With GGA-PBE, we obtain for rhombohedral lanthanum orthoferrite (no spin) an electronic density of states near the Fermi level (within about 0.2 eV) of 1.239 states/eV per atom and a ΔE relative to the FM-initialized calculation of 513.8 meV per Fe atom. Calculations on Fe2Co2Ni [I4mm] with revTPSS yield an electronic density of states near the Fermi level (within about 0.2 eV) of 1.047 states/eV per atom, a spin polarisation in the vicinity of the Fermi level of -71.98 % and a maximum atom-resolved spin moment of 2.598 Bohr magnetons.